monoclinic NbS$_2$Cl$_2$ (C2/m) | r2SCAN+D4, averaged at 300 K | average hole effective mass 2.55 m0